Computed values

With DFT-LDA, we obtain for the (010) surface of BaCu2Sb2Se6 (space group P-1) (20.4 Å film) (remark: doubtful: it includes the strain energy of another functional's geometry) a γ_surf of 0.16 J/m².
With vdW-DF-cx, we obtain for the ordered PdIn0.5Ga0.5 (110) surface (space group P4/mmm, #123) (10.9 Å thick film) (remark: doubtful: it includes the strain energy of another functional's geometry) a γ_surf of 1.14 J/m².
Calculations on the Mg3N2 (11-20) surface (space group R-3c, #167) (8.1 Å thick film) with sX-LDA (remark: doubtful: it includes the strain energy of another functional's geometry) yield a γ_surf of 1.80 J/m².
Calculations on the PtPdRb2O4 (010) surface (space group Amm2, #38) (12.1 Å thick film) with SevenNet-l3i5 (machine-learned potential) yield a γ_surf of 0.16 J/m².
Calculations on the (11-20) surface of HfPo (space group P63/mmc) (5.6 Å film) with HSE06 hybrid DFT (remark: doubtful: it includes the strain energy of another functional's geometry) yield a γ_surf of 0.66 J/m².
With r2SCAN meta-GGA, we obtain for the BiGaPt2Hf2 (110) surface (space group I-42d, #122) (8.9 Å thick film) a γ_surf of 1.71 J/m².
Calculations on the InBa2Te4 (001) surface (space group P21/m, #11) (9.3 Å thick film) with PET-OMat-S (machine-learned potential) yield a γ_surf of 0.19 J/m².
With DFT-LDA, we obtain for the Ga2Cu3Y (10-10) surface (space group P63/mmc, #194) (10.6 Å thick film) (remark: doubtful: it includes the strain energy of another functional's geometry) a γ_surf of 2.03 J/m².